First-principles data

Formula, Space group, System, Method, Remark, Result
AlScIn2As4, "R3m, #160", -, r²SCAN, -, crystallographic density D_x 4.623 g/cm³; mean nearest-neighbor separation 2.567 Å; a-axis lattice constant 4.230 Å; c lattice constant 41.80 Å; mean bond length between the Sc site and its 4 nearest neighbours 2.620 Å
Pd2TiHf3, "P4mm, #99", (001)-plane biaxial strain: -2.4%, GGA-PBEsol, doubtful, elastic strain energy 6.978 meV atom⁻¹
Mg2GeSiN4, "I-4, #82", -, r2SCAN+D3(BJ), -, lowest zone-center optical phonon frequency (negative if imaginary) 277.6 cm-1; one-third of the trace of the high-frequency dielectric tensor 4.404; orientationally averaged refractive index in the long-wavelength limit 2.099; optical birefringence (extraordinary minus ordinary) 0.073
Au2AsPO8, "C2, #5", "uniaxial strain ∥ [010]: +3.6%, transverse dimensions constant", LDA, -, calculated smallest valence-to-conduction band gap at the same k-point 1.788 eV
Ga2In2S3Se, "Cm, #8", -, SevenNet-0+D3(BJ) (machine-learned potential), without LO-TO splitting, highest phonon wavenumber at q = 0 (without LO–TO splitting) 314 cm-1
VB4, "Immm, #71", -, HSE, -, Debye characteristic temperature from elastic data 1301 K
IrRu3GeSi3, "R3, #146", -, PET-OMat-S (machine-learned potential), without LO-TO splitting, highest phonon wavenumber at q = 0 (without LO–TO splitting) 423 cm-1
MnP-type WP, "Pnma, #62", -2% [100] uniaxial strain, r²SCAN, -, DOS within ~0.2 eV of E_F 0.373 states/eV per atom; elastic strain energy 4.834 meV atom⁻¹; uniaxial tensile stress (negative in compression) -5.452 GPa
ReLi3O4, "I-42m, #121", -, GGA-PBEsol, doubtful, static ε_r 13.6
W2TiC2, "Immm, #71", -, PET-OMAD-S (machine-learned potential), -, formation energy -0.36 eV atom⁻¹
SnCs2Se3, "Cmcm, #63", -, AM05, -, formation energy -1.01 eV atom⁻¹
SnSi7, "Amm2, #38", +0.75% [001] uniaxial strain, r²SCAN, -, a-axis lattice constant 3.935 Å; b 7.880 Å; c lattice constant 11.25 Å; crystallographic density D_x 3.001 g/cm³; mean nearest-neighbor separation 2.384 Å; minimum first-shell distance around Si 2.336 Å
Ga3YCa2, "P4/mmm, #123", -, HISS, -, DOS within ~0.2 eV of E_F 0.369 states/eV per atom
GaBa2SbO6, "Fm-3m, #225", -, MACE-MPA-0+D3(BJ) (machine-learned potential), -, incompressibility 143 GPa
SnSi3Ge6, "Cm, #8", -, HSE12, -, calculated band gap 1.07 eV
CdBa2O3, "Immm, #71", -, r²SCAN, -, calculated band gap 2.29 eV